Crystal	Space group	Functional	net magnetization [Bohr magnetons per atom]
monoclinic Hf4Fe5Co2Ni	P2, no. 3	DFT-r2SCAN	0.98
orthorhombic GdOsB2	Pnma, no. 62	DFT-r2SCAN	1.72
tetragonal YbPt5P	P4/mmm, no. 123	DFT-r2SCAN	0.09
orthorhombic CaEu2SnS4	Cmmm, no. 65	DFT-r2SCAN	0.00
D024 HfPt3	-	DFT-PBE	0.00
tetragonal CaIr4Ga4	I4/mmm, no. 139	DFT-r2SCAN	0.00
orthorhombic Cs2AgSb	Cmcm, no. 63	HSEsol	0.00
tetragonal KInP2	P-42_1m, no. 113	r2SCAN+rVV10	0.00